Computed values

| crystal | symmetry | method | remark | result |
|---|---|---|---|---|
| TiVMoRh | F-43m | DFT (r2SCAN) | metallic, and in good metals electrons carry most of the heat | ratio of bulk modulus to shear modulus 2.25; longitudinal elastic wave velocity (v_l) 6.44 km/s; shear wave velocity 3.41 km/s; Debye velocity 3.81 km/s; Debye temperature θ_D 466 K; minimum phonon thermal conductivity 1.2 W m-1 K-1 |
| C13H12Cl2O5 | P21, monoclinic | r2SCAN+rVV10 shifted to the HSE06 gap | - | n_∞ 1.80; optical dielectric constant 3.24; refractive index at 589 nm 1.86; birefringence in the long-wavelength limit 0.365; birefringence at 589 nm 0.450; constringence 16 |
| NiFeV6 | Pm-3, cubic | DFT (r2SCAN) | metallic, and in good metals electrons carry most of the heat | ratio of bulk modulus to shear modulus 1.84; longitudinal elastic wave velocity (v_l) 6.99 km/s; shear wave velocity 3.92 km/s; Debye velocity 4.37 km/s; Debye temperature θ_D 561 K; minimum phonon thermal conductivity 1.5 W m-1 K-1 |
| RbOsOBr4 | C2/m | r2SCAN+rVV10 | - | energy above the convex hull 30 meV atom⁻¹; E_coh 3.52 eV atom⁻¹; ρ_calc 5.56 g/cc |
| NpFr2Cl6 | Fm-3m, cubic | r2SCAN+U | - | E_form -2.26 eV atom⁻¹ |
| Zn4Au5Pd | P4/mmm, tetragonal | DFT (r2SCAN) | - | interband ε_2 averaged over 800–2500 nm 30 |
| Al3AuRh2 | P4/mmm, tetragonal | DFT (r2SCAN) | - | hyperbolic window width 0.00 eV; interband ε_2 averaged over 800–2500 nm 37 |
| GaMg4Si3 | Pmm2, orthorhombic | DFT (r2SCAN) | - | interband contribution to ε_2 at 3 eV 36; interband contribution to ε_2 at 5 eV 6.7 |
| AlSrSb | Pnma, orthorhombic | r2SCAN+rVV10 | - | second-order elastic constant C11 60.3 GPa; second-order elastic constant C12 20.9 GPa; second-order elastic constant C13 32.7 GPa; second-order elastic constant C22 81.6 GPa; second-order elastic constant C23 28.3 GPa; second-order elastic constant C33 72.6 GPa |
| Ba4P2O | I4mm, tetragonal | hybrid DFT (HSE06) | - | calculated smallest direct gap 1.27 eV; calculated electronic band gap E_g with SOC included 1.25 eV |
| NpLi2KI6 | R3, rhombohedral | r2SCAN+rVV10 | - | magnitude of the spin contribution to the neptunium magnetic moment in the presence of SOC 3.73 μB; spin contribution to the total magnetic moment with SOC 3.88 μB per formula unit |
| TlUP2O8 | P-3m1, trigonal | r2SCAN+U | - | ⟨q_Bader⟩(Tl) 0.89 e; ⟨q_Bader⟩(U) 3.05 e; ⟨q_Bader⟩(P) 3.87 e; ⟨q_Bader⟩(O) -1.46 e |
| AlB2-type ZrB2 | P6/mmm | DFT (r2SCAN) | - | bare conduction-electron plasma energy E_p 4.53 eV; minimum principal-axis bare plasma energy ħω_p,min 4.39 eV; lowest plasmon energy ħω_pl 20.82 eV; percentage of solar radiation absorbed by an opaque slab 45 %; light transmittance τ_v of a 10 nm layer 21 %; hyperbolic window width 0.00 eV |
| Zn2Pt4MgGe | P4/mmm, tetragonal | DFT (r2SCAN) | - | interband contribution to ε_2 at 0.5 eV 37; interband contribution to ε_2 at 0.75 eV 35; interband contribution to ε_2 at 1 eV 20; interband contribution to ε_2 at 1.25 eV 18; interband contribution to ε_2 at 1.5 eV 15; interband contribution to ε_2 at 2 eV 12 |
| GaNiLa4 | C2/c, monoclinic | DFT (r2SCAN) | - | unscreened plasma frequency 2.31 eV; RMS Fermi velocity 2.72 ×10⁵ m/s; product of electrical resistivity ρ and carrier mean free path λ 26.6 ×10⁻¹⁶ Ω m²; plasma frequency along the direction where it is lowest 2.09 eV; maximum Drude plasma frequency 2.58 eV; electrical resistivity times electron mean free path (ρ·λ) for transport along the best axis 21.4 ×10⁻¹⁶ Ω m² |
| ordered La2Ga0.5Al0.5 | C2/m, monoclinic | DFT (r2SCAN) | - | logarithmic derivative of the magnetic moment with respect to volume 1.83; bulk modulus 32.5 GPa |
| Ru5VNb6 | Cmmm, orthorhombic | DFT (r2SCAN) | - | E_form -0.27 eV atom⁻¹ |
| Pt3CoSc4 | I4/mmm, tetragonal | DFT (r2SCAN) | - | bulk modulus B_0 133 GPa |
| BiAuPd6 | Fm-3m, cubic | DFT (r2SCAN) | - | shear modulus of elasticity 34.7 GPa; Young's modulus 97.0 GPa; negative ratio of transverse to axial strain 0.40; ρ_calc 13.3 g/cc; bulk modulus 161 GPa; universal anisotropy index A^U 2.6 |
| Ba3MgFe2O9 | P-3m1 | r2SCAN+U | - | Fe magnetic moment 2.98 μB |
| Sn2Ca2S5 | Cmc21, orthorhombic | r2SCAN+rVV10 | - | energy offset between the first and second valence bands 0.00 eV |
| Al3Ni2Y | P6/mmm, hexagonal | DFT (r2SCAN) | - | interband contribution to ε_2 at 0.5 eV 86; interband contribution to ε_2 at 0.75 eV 57; interband contribution to ε_2 at 1 eV 34; interband contribution to ε_2 at 1.25 eV 21; interband contribution to ε_2 at 1.5 eV 14; interband contribution to ε_2 at 2 eV 14 |
| Ru3MgB4 | Cmcm, orthorhombic | DFT (r2SCAN) | - | second-order elastic constant C44 106 GPa; second-order elastic constant C55 128 GPa; second-order elastic constant C66 170 GPa |
| AgYO2 | R-3m, rhombohedral | DFT (r2SCAN) | - | bulk modulus B_0 116 GPa |
| LaMg9Ni3 | C2/m | DFT (r2SCAN) | - | CIELAB lightness L* 84; color coordinate a* -3; CIELAB yellow-blue coordinate b* 2; C* (CIELAB color) 4 |
| In8Pt3La3 | C2/m, monoclinic | DFT (r2SCAN) | - | E_form -0.76 eV atom⁻¹ |
| Zr6HfMg | P4/mmm, tetragonal | DFT (r2SCAN) | - | magnitude of e²qQ/h at the Hf site 757 MHz; highest Hf NQR frequency 162 MHz |
| AuCuRb2F6 | I4/mmm, tetragonal | DFT (r2SCAN) | - | E_form -2.12 eV atom⁻¹ |
| AuRhV | Cmcm, orthorhombic | DFT (r2SCAN) | - | interband contribution to ε_2 at 3 eV 24; interband contribution to ε_2 at 5 eV 9.0 |
| AuBaF | Cmcm, orthorhombic | r2SCAN+rVV10 | - | optical absorption per unit volume of a small spherical particle in water between 400 and 700 nm 4.7 μm²/μm³; optical absorption per unit volume of a small spherical particle in water between 700 and 1350 nm 0.32 μm²/μm³ |
| Na2CeGeTe4 | P2/m | r2SCAN + SOC | - | SOC-induced valence-band spin splitting 0.00 meV; valence-band spin-splitting strength α_v 0.00 eV Å; spin splitting Δ_CB 0.00 meV; spin-splitting parameter α of the conduction band 0.00 eV Å |
| PdNi2As | Cmcm, orthorhombic | DFT (r2SCAN) | - | number of 3d electrons per nickel atom in filled states 8.9; Ni 3d-band center vs. E_F (occupied states) -1.86 eV; number of 4d electrons per palladium atom in filled states 9.2; Pd 4d-band center vs. E_F (occupied states) -3.16 eV; number of 4s electrons per arsenic atom in filled states 1.6; As 4s-band center vs. E_F (occupied states) -12.88 eV |